Calculated properties

Σ61 (650)[001] symmetric tilt grain boundary in fcc Ir / r²SCAN / closest Ir-Ir approach 2.41 Å
hexagonal lanthanum(III) oxide, carbon-on-lanthanum substitution (C<sub>La</sub>), in its lowest form at each charge / HSE06 (remark: the same atoms are lower as another defect; the supercell may bias an open shell's anisotropy; not checked against measurements) / hydrostatic strain-induced shift in formation energy for charge state q = -3 at ΔV/V = -1.5%, with E<sub>F</sub> at the valence band maximum 249 meV / hydrostatic strain-induced shift in formation energy for charge state q = -3 at ΔV/V = +1.5%, with E<sub>F</sub> at the valence band maximum -274 meV / strain-induced shift in formation energy under -2% in-plane biaxial strain on (001), q = -3, E<sub>F</sub> = E<sub>VBM</sub> 200 meV / strain-induced shift in formation energy under +2% in-plane biaxial strain on (001), q = -3, E<sub>F</sub> = E<sub>VBM</sub> -712 meV / formation energy at -1% strain under [100] uniaxial stress relative to the unstrained crystal, charge state -3, energetically most favourable orientation, Fermi level at the valence band maximum -106 meV / formation energy at +1% strain under [100] uniaxial stress relative to the unstrained crystal, charge state -3, energetically most favourable orientation, Fermi level at the valence band maximum -137 meV
gaseous RuO3F2, name: difluorotrioxoruthenium / PBE0-D3(BJ)//ωB97X-D3(BJ) (remark: not checked against measurements) / vertical ionization potential 12.86 eV / adiabatic ionization potential with rearrangement of the cation 10.23 eV / E(neutral) − E(anion) with both at the neutral equilibrium geometry 4.67 eV / EA_adiab 4.93 eV / VDE (anion) 5.14 eV
gas-phase electron-impact dissociative ionization e + GeFBr<sub>3</sub> → GeFBr<sub>2</sub>⁺ + Br + 2e / CCSD(T)//ωB97X-D3(BJ) (remark: not checked against measurements) / 0 K thermochemical limit for the reaction 11.69 eV
amorphous SiO<sub>2</sub> surface with an OH density of 4.1 nm⁻², triethylaluminium adsorbed, 1.45 nm² cell / r2SCAN+rVV10 (remark: one patch of a glass that a learned potential made; the slab has a lower form) / shortest distance from the molecule's Al to the surface's O 1.97 Å / Q<sub>Bader</sub>(adsorbate) 0.06 e
N dangling bond (backed by three Ga) with S in place of the N near the interface of SiO2 on the polar faces of GaN, 1.0 Å into the GaN from interface 2, the N face, (000-1), of GaN against SiO2 / HSE06 (remark: one site in one model; this method missed its lab check) / one third of the trace of the 33S hyperfine tensor A, atom with the most spin, charge state +1 133.9 MHz
near-interfacial V_O defect with one N atom added, a-HfO<sub>2</sub> on a-InGa<sub>3</sub>Zn<sub>2</sub>O<sub>8</sub>, 2.5 Å into the amorphous InGa3Zn2O8 from interface 1 / HSE06 (remark: one site in one model; includes a wider rearrangement of the stack; not checked against measurements) / binding energy with respect to atomic N (positive = exothermic binding), q = +1 → +1 3.70 eV / binding energy with respect to atomic N (positive = exothermic binding), q = 0 → 0 3.72 eV / energy gain on capture of a free N atom (positive if bound), Fermi level at the a-InGa<sub>3</sub>Zn<sub>2</sub>O<sub>8</sub> conduction band minimum 4.06 eV
bare (0001) surface of β-Si<sub>3</sub>N<sub>4</sub>, band of the torsion of CH3 bonded to C (mixed with the torsion of CH3 bonded to N; one mode per cell) at the reacting site after the step Hf(NEtMe)4 → Hf(NEtMe)3* + NEtMe*, 1.5 nm² cell / r2SCAN+rVV10 (remark: such values missed their lab check in r2SCAN+rVV10; the product may have lower forms; less sure, as it couples to atoms that were held) / harmonic wavenumber 304 cm^-1 / harmonic wavenumber ν̃ of the deuterated analogue (D instead of H) 262 cm^-1
reaction Rh(acac)(cod)* → Rh(CH3C(O)CHC(CH2)O)(cod)* + H* on Rh(111) precovered with 10.2 H per nm², 1.57 nm² cell, acac: acetylacetonate, cod: 1,5-cyclooctadiene / rev-vdW-DF2 / transition-state C–H bond length for the bond being broken 1.49 Å / abs(ν<sub>imag</sub>) at the TS, rigid slab 887 cm^-1 / q<sub>ads</sub>(TS), net Bader charge -0.28 e / change in forward activation energy on including zero-point energy -0.14 eV
porous organosilicate glass (SiCOH) with a CH3:Si ratio of 2:3 (Si<sub>27</sub>C<sub>18</sub>O<sub>45</sub>H<sub>54</sub> model), reaction Si-O + HCl → Si-Cl + H-O of one molecule with one Si-O bond, at one 1.63 Å bond picked for a low product, with the attacked Si bonded to 3 O and 1 C, and the leaving O to 2 Si at an angle of 151° to the bond / r2SCAN+rVV10 (remark: this method missed its lab check on reaction energies; the glass is a bond-switching model) / energy of reaction from the separated gas molecule and glass, negative when energetically favored -0.22 eV
Al<sub>2</sub>B<sub>2</sub>Ru<sub>3</sub> (#65), r2SCAN structure, axes c < a < b / r²SCAN / Sharvin conductance per unit area through the (001) plane 0.577 ×10¹⁵ S/m² / Sharvin conductance per unit area through the (100) plane 0.564 ×10¹⁵ S/m² / Sharvin conductance per unit area through the (010) plane 0.362 ×10¹⁵ S/m² / Sharvin conductance per unit area through the (110) plane 0.557 ×10¹⁵ S/m² / Sharvin conductance per unit area through the (101) plane 0.556 ×10¹⁵ S/m² / Sharvin conductance per unit area through the (011) plane 0.576 ×10¹⁵ S/m²
aqueous Si–O hydrolysis (cluster: Si(OSiH<sub>3</sub>)(OH)<sub>2</sub>-OSiH<sub>3</sub>, model for: SiO<sub>2</sub>, reagent: H2O, assisting species: H<sub>2</sub>SO<sub>4</sub>), 3 further explicit waters, etchant at 1 mol/L, its parts already together, associative path / ωB97M-V/C-PCM//B3LYP-D4 (remark: this method missed its lab check) / relative Gibbs energy of the pre-reactive complex (25 °C, separated reactants as zero) 12.8 kJ/mol / ΔG‡(TS1) vs. separated reactants (Si–O formation, 25 °C) 70.3 kJ/mol / Gibbs free energy of the first intermediate (adduct) relative to the separated reactants at 25 °C 64.7 kJ/mol / G<sub>rel</sub> of the 2nd TS (2 H transfers, T = 25 °C, zero at isolated reactants) 72.2 kJ/mol / Gibbs free energy of the second intermediate (adduct) relative to the separated reactants at 25 °C 63.3 kJ/mol / free energy of the third transition state (Si-O bond breaking with hydrogen transfer) with respect to the isolated reactants at 25 °C 67.3 kJ/mol
CHF<sub>3</sub>/H/Si<sub>0.5</sub>Ge<sub>0.5</sub>(100)-(2×1) with 1 ML H, i.e. one H per surface dimer atom, coverage 0.82 per nm², intact / RPBE-D3//r2SCAN+rVV10 (remark: not checked against measurements; one random arrangement of the alloy) / ΔE<sub>ads</sub> (negative means binding) -0.13 eV
aluminum replacing one silicon atom in the topmost atomic plane of the cobalt/silicon-terminated (100) surface of CoSi / rev-vdW-DF2 (remark: this method missed its lab check on pure metals) / segregation energy relative to the equivalent site 4.4 Å below the surface (negative if this site is favored) 0.12 eV
bare W(110), HfCl4 adsorbed on a full inhibitor layer of butylphosphonic acid (bound by BuPO3H2 → PC4H10O3* + ½ H2; 5.4 per nm²), 1.48 nm² cell / r2SCAN+rVV10 (remark: not checked against measurements; the reference layer relaxed to a lower form) / molecular adsorption energy (negative if bound) -0.45 eV
5-layer stack of WS2 in AbA BcB AbA BaB CbC stacking, sites lettered from the bottom, anions in capitals / optB86b-vdW (remark: not checked against measurements) / E<sub>v</sub> vs. top-surface vacuum level -5.257 eV / conduction band edge E<sub>c</sub> relative to the vacuum level on the upper side -4.161 eV